sulfur replacing aluminum at a Σ9 (221)/[1-10] symmetrical tilt grain boundary in RuAl with the CsCl structure, 1.25 solute atoms per nm²
functional: DFT (r2SCAN)
remark: not checked against measurements
segregation energy from the same sort of site in bulk RuAl (negative if bound) at the most stable site: -0.80 eV

bare Rh(111), C atom (bonded to H and 2 C, and to Rh of the surface; one of 3 alike) of intact adsorbed pyridine, coverage 1.01 per nm²
functional: PBEsol ΔSCF on r²SCAN+rVV10 geometries
remark: not checked against measurements
core-level C 1s binding-energy shift (relative to C bonded to H and 2 C in gaseous pyridine, 1.39 and 1.39 Å from its heavy neighbours, after adding the adsorbate-free surface's work function): -1.26 eV

the gas-phase dissociative electron attachment e⁻ + SeEtCl → SeCl + C2H5⁻
functional: ωB97M-V//ωB97X-D3(BJ)
remark: not checked against measurements
minimum energy thermochemically required for the reaction at 0 K: 2.81 eV

isolated neutral H–F diatomic system, lowest electronic state found, classical scattering by the repulsive part of the potential, by centre-of-mass energy
functional: scalar-relativistic PBE0
remark: not checked against measurements
diffusion cross section at 100 eV: 0.363 Å²
diffusion cross section at 300 eV: 0.156 Å²
diffusion cross section at 1000 eV: 0.0423 Å²

GaInO4Zn (space group P2/m, #10), F interstitial (F_{i}), with its cations ordered, net spin 1 μB at charge 0 and 0 μB at charge -1
functional: HISS
remark: such values missed their lab check
vertical PL energy, conduction band electron captured by the defect at q = 0: 0.56 eV
vertical photoionisation energy for hole release from charge state 0: 3.48 eV

6-atom tantalum nucleus on the clean distorted cubic TaN(100) surface, lowest form found, unreacted with the surface
functional: DFT (PBEsol)
remark: the same calculation in r2SCAN+rVV10 missed its lab check; rests on an intact structure that is metastable against reacting with the surface; a soft, vacancy-free slab, unlike the real crystal
average adatom–adatom binding energy per atom of the cluster, isolated-adatom reference (positive = attractive): 1.92 eV
binding energy of one atom to the rest of the adsorbed cluster, relative to an isolated adatom (positive if bound): 2.88 eV
E_form per atom (vs. bulk metal): 1.27 eV
cohesive energy per atom of the adsorbed cluster, including its bonding to the surface, vs. free atoms (positive = bound): 7.66 eV
energy required to break up into separate 4- and 2-atom clusters on the surface: 2.43 eV
energy required to break up into separate 3- and 3-atom clusters on the surface: 3.68 eV

wurtzite CoO(0001) with 5.7 bridging OH per nm² (a model of cobalt's native oxide), reaction O-H* + HfCp(OMe)3 → O-Hf(C5H5)(OMe)2* + MeOH (HfCp(OMe)3 = (cyclopentadienyl)trimethoxohafnium), 1.40 nm² cell, gas at 10 Pa
functional: transition-state theory on optB88-vdW//r²SCAN+rVV10
remark: r2SCAN+rVV10 missed its lab check on sticking probabilities; includes a rearrangement of the surface; this method nearly closes the oxide's gap
log10 of net reaction events per site per second at 150 °C, disregarding competing reactions: 4.1
log10 of net reaction events per site per second at 250 °C, disregarding competing reactions: 4.1
log10 of net reaction events per site per second at 350 °C, disregarding competing reactions: 4.1
log10 of net reaction events per site per second at 450 °C, disregarding competing reactions: 4.0

an extra Li atom in fluorosilicate glass (SiOF) with 7% F, Fermi level at mid-gap
functional: PBEsol on r²SCAN geometries
remark: not checked against measurements; the glass is a bond-switching model
ground-state charge state: 1 e

H-terminated Si(100)-(2×1) (one H per dimer atom), O atom (in CH3O2; bonded to C, and to Si of the surface) of reacted HCOOH (turned into CH3O2 (with H from the slab, on Si)), coverage 0.85 per nm²
functional: r²SCAN ΔSCF on r²SCAN+rVV10 geometries
remark: other products may be lower
O 1s binding energy (referenced to the vacuum level of the adsorbate-free surface, calibrated to one measured line): 536.49 eV

dissociation step [Pd(OH)3(H2O)3]⁺ = [Pd(OH)4(H2O)2] + H⁺ (aqueous)
functional: r²SCAN-D4/SMD//B3LYP-D4 with 12 explicit outer waters
remark: the same calculation in ωB97M-V/SMD missed its lab check; the method's mean absolute error on like measurements is 2.6 log units
acid dissociation constant (pKa) at 25 °C: 2.2

amorphous Al2O3 surface bearing 7.2 OH groups per nm², reaction O-H* + MoO2Br2 → O-MoO2Br* + HBr at a full inhibitor layer of bis(dimethylamino)dimethylsilane (bound by SiMe2(NMe2)2 + H* → SiC4H12N* + C2H7N; 1.8 per nm²), less one molecule per cell,, 1.11 nm² cell
functional: HSE06-D3(BJ)//r²SCAN+rVV10
remark: not checked against measurements; one patch of a glass that a learned potential made; the slab has a lower form
energy of the transition state with respect to the separated reactants: -1.02 eV
activation energy from the adsorbed state: 0.72 eV
ΔE‡ shift of the TS level by the inhibitor (inhibited − uninhibited, best site on each): 0.14 eV
adsorbed-product state energy with respect to the isolated reactants: -1.50 eV
reaction energy between isolated reactants and isolated products: -1.05 eV

bare Ir(111), F atom (bonded to Ir of the surface; one of 2 alike) of reacted F2 (split into 2 × F (on Ir)), coverage 0.98 per nm²
functional: RPBE ΔSCF on r²SCAN+rVV10 geometries
remark: not checked against measurements; other products may be lower
F 1s BE shift vs. F bound to F in F2(g), with the adsorbate-free surface's work function added: -9.45 eV

the reaction CH2C(CH)N* → CH2CCH* + N* on Al-terminated θ-CuAl2(001)
functional: harmonic transition-state theory on r²SCAN+rVV10//rev-vdW-DF2
remark: the same calculation in rev-vdW-DF2 missed its lab check on barriers
common logarithm of the rate constant of the back reaction in s⁻¹ per site, at 300 °C and unit coverages: -5.4

C atom at an interstitial site inside a suspended 1T-SnS2 monolayer
functional: r²SCAN+rVV10 with spin–orbit coupling
remark: such values missed their lab check
(2+/+) charge transition level above the VBM: 0.80 eV
(2+/+) charge transition level below the CBM: 1.15 eV
Fermi-level position of the +2/+1 charge-state transition, with the vacuum level as zero: -6.31 eV

h-BN (space group P63/mmc), interstitial F
functional: r²SCAN+rVV10 with HSE06 band edges + a polaron self-interaction correction
remark: a lower state may be missing
0–0 transition energy for electron capture starting from charge state 0: 4.09 eV
relaxation energy E_rel (electron capture, initial charge 0): 1.00 eV
average phonon energy for electron capture in charge state 0: 102 meV
configuration-coordinate crossing-point barrier for electron capture by the 0 charge state: 2.38 eV
PL band width W(300 K) for electron capture by the 0 state: 0.77 eV

a-InGaZnO (In:Ga:Zn = 1:1:4), O atom (of a hydroxyl; neighbours Zn at 2.20 Å (which has 6 O), In at 2.22 Å (5 O), Zn at 2.30 Å (4 O), In at 2.53 Å (5 O); H at 0.984 Å; 0.98 Å from the defect) at interstitial H (charge -1; as a hydroxyl; nearest metals Zn at 2.2 Å, Zn at 2.7 Å, In at 2.7 Å, Zn at 2.7 Å and Zn at 2.8 Å)
functional: HSE06 ΔSCF on r²SCAN geometries
remark: a learned potential made the glass; it may ionize in a larger cell; metals trap two of the electrons, and in HSE06 such forms are almost never as stable as charge +1; without the cell's charged background, about 0.2 eV higher per unit of positive charge
O 1s core-level shift (CLS) from the mean O binding energy in the pristine film: 0.62 eV